Formula, Symmetry, Case, Method, Remark, Result
W–O bond cleavage in WO2(OH)-OWO2OH (a cluster model of WO3) by HCl in aqueous solution, -, "3 further explicit waters, etchant at 1 mol/L, its parts already together, an alternative to the lowest path found, a path on which the metal first binds the new group", ωB97M-V/C-PCM//B3LYP-D4, "this method missed its lab check; the metal has fewer neighbors than in many solids, so may react far more easily than its film; the metal may hold too few waters; ωB97M-V's barriers on metals are below measured ones; forms with a further bridge, which can be much lower, were left out", Gibbs free energy barrier at 25 °C (largest rise from the reactants or any preceding minimum) 69.6 kJ/mol
ordered In0.25Al0.75As, "P-43m, No. 215", "substitutional rhenium on the aluminum site, an ordered alloy", r2SCAN, the spin is unsure, "on-site magnetic moment of Re in the -1 charge state, integrated over the PAW sphere 0.56 μB"
amorphous oxide with a metal composition of In:Ga:Zn = 2:1:2, -, "O atom (neighbours Ga at 1.88 Å (which has 4 O), Zn at 1.92 Å (3 O), In at 2.06 Å (4 O); 2.83 Å from the defect) at an O vacancy (charge +2; the missing O was bonded to 2 In and 1 Zn; nearest metals In at 2.2 Å, In at 2.3 Å, Zn at 2.5 Å, Zn at 2.9 Å and Ga at 3.5 Å), 1 eV broadening, energy scale calibrated to ZnO's measured peak", LAK with a full core hole on r2SCAN geometries, such values missed their lab check; a learned potential made the glass, "rising-edge energy at 0.25 Mb in the O K-edge absorption spectrum 532.11 eV; centre of gravity of the oxygen K-edge X-ray absorption spectrum over 528–548 eV 538.14 eV; O K-edge XANES peak energy (peak 1 of 2) 535.6 eV; E_peak (O K-edge XAS, 2nd of 2 peaks) 545.7 eV"
anatase TiO2, I41/amd, "N on O's site next to N on O's site, charge -1, spin 1/2, about C1 symmetry, nucleus: O with 3 Ti at 1.92 to 2.00 Å, 2.75 Å from the atom with the most spin", HSE06, this charge is never the stable one, ¹⁷O isotropic hyperfine coupling constant -9.24 MHz; A_dip(¹⁷O) (A∥ = A_iso + 2A_dip) -5.80 MHz; eQV_zz/h at the ¹⁷O nucleus -1.02 MHz; η_EFG 0.65; ∫(ρ↑ − ρ↓) dV over the atom's Voronoi cell 0.034 electrons; Ns↑ − Ns↓ in the atom's PAW sphere 0.001 electrons
amorphous SiO2 with 4.1 OH per nm², -, "band of the antisymmetric Si-C stretch of CH3 bonded to Si (mixed with the skeletal bend at Si bonded to two C and two O; rock of CH3 bonded to Si; one mode per cell) at the reacting site after the step O-H* + SiMe3(OMe) → O-SiMe2(OMe)* + CH4, 1.5 nm² cell", PBEsol, "not checked against measurements; one small patch, and a learned potential made the glass; the product may have lower forms; rough, from few k-points", IR band intensity per simulation cell (sum over both field directions parallel to the surface) 170 km/mol
4H-silicon carbide, "P63mc, No. 186", "substitutional gold on the silicon site, 4H polytype, charge -1, spin 1, on the hexagonal site of Si, about Cs symmetry, nucleus: C with 3 Si at 1.82 to 1.85 Å and 1 Au at 2.13 Å, 2.13 Å from the atom with the most spin", PBEsol on HSE06 geometries, the ground state is unsure, ¹³C Fermi contact term a 10.8 MHz; b(¹³C) (where A∥ = a + 2b) 11.3 MHz; ∫(ρ↑ − ρ↓) dV over the atom's Voronoi cell 0.275 electrons
surface step SiCl4* → SiCl3* + Cl* on the Si-terminated (011) facet of MnP-structured RhSi (axis convention b < a < c) at 12.6 Si/nm² precoverage, -, 1.58 nm² cell, optB88-vdW//rev-vdW-DF2, the same calculation in rev-vdW-DF2 missed its lab check on clean surfaces' barriers; the search may have missed a lower arrangement of the layer; the saddle is mainly another motion than the bond's breaking; it binds differently on the clean surface, "ΔEa,app (covered − clean), with gas-phase reference states -0.40 eV"
aluminum nitride, -, "defect pair of the nitrogen vacancy and substitutional silicon on the aluminum site, net spin 1 μB at charge +1 and 0 μB at charge 0", DD-r2SCAN, -, ε(+/0) − Ev 4.36 eV; Ec − ε(+/0) 2.28 eV